At the r2SCAN+rVV10 level, Er₃TlTe₂ (Immm, No. 71) shows a shear modulus of 36 GPa and a Young's modulus of 91 GPa.